Calculated properties

| compound | space group | case | method | remark | theoretical smallest direct gap [eV] |
|---|---|---|---|---|---|
| Al5P3AsSb | R3m | (11-20) surface, 8.0 Å film | HSE06 | - | 1.807 |
| Pb4SnS3Se2 | Imm2 | - | revTPSS | doubtful: the gap is so narrow that the bands may be crossed or inverted | 0.136 |